Simulation summary

HSE06 predicts that Pb3SSn3Te5 (Cm) ((001) biaxial strain, ε = -2.4%) has a maximum first-shell bond length around tin of 3.733 Å and a lattice strain Δd/d0 of the (001) planes of 2.150 %.
HSE06 predicts that AsCuLiRb (P2_1/m) ((001) biaxial strain, ε = +2%) has an atomic volume of 26.6 Å^3/atom.
HSE06 gives C2MoNb (P-6m2) a stiffness matrix element C13 of 147.8 GPa, a stiffness matrix element C33 of 874.1 GPa, a stiffness matrix element C44 of 151.6 GPa, a polycrystalline Poisson's ratio ν (Hill average) of 0.275, a longitudinal wave speed cL in a polycrystal of 8.362 km/s and a transverse wave speed cT in a polycrystalline solid of 4.655 km/s.
r2SCAN gives Ag3AlGa2S6 (P31m) (P31m atomic arrangement with 67% mixed pairs) a median optical transition energy of 5.294 eV.
r2SCAN predicts that Au4S6SeTe (P1) has an atomic volume of 24.7 Å^3/atom.
GW (G0W0@r²SCAN) gives Hg3STe3Zn (R3m) (+5.4% shear, axes [11-20] and [0001]) (remark: doubtful: the cell may not be fully relaxed) a theoretical electronic band gap of 0.38 eV.
vdW-DF2 gives AuTi3 (Pm-3n) (constrained to the Zr3Au lattice) a N(E) within ~0.2 eV of EF of 1.791 states/eV per atom.
RPA@r²SCAN predicts that Mo3N5Nb2 (P-6m2) has a formation enthalpy of -0.65 eV per atom.
OFR2 predicts that Al3Ni4 (I4/mmm) (constrained to the Ti3Ni4 lattice) has a theoretical electronic band gap of 0.00 eV.
PBEsol gives Co4Ge4Ta3 (Immm) (remark: without LO-TO splitting) an ω_max(Γ) of 336 1/cm.
TM predicts that 9R-barium metasilicate ((0001) biaxial strain, ε = +0.75%) has a theoretical direct band gap of 3.841 eV.
PBEsol predicts that BrIK (Cm) has an atomic volume of 40.8 Å^3/atom.
HSE12s gives Al4Ni (I4/m) an atomic volume of 14.4 Å^3/atom.
PBEsol gives Ba3O9Te2 (R-3m) a lowest Γ-point phonon frequency excluding acoustic modes (imaginary reported as negative) of -119.0 1/cm.
r2SCAN gives Ag2Ni7 (P-62m) a N(E) within ~0.2 eV of EF of 0.976 states/eV per atom, a spin polarization near EF of -71.04 %, a stiffness matrix element C11 of 172.6 GPa, a stiffness matrix element C12 of 204.4 GPa, a stiffness matrix element C13 of 92.65 GPa and a stiffness matrix element C33 of 299.6 GPa.
PBEsol gives Ge2Hf2NiPt (R3m) (remark: without LO-TO splitting) an ω_max(Γ) of 249 1/cm.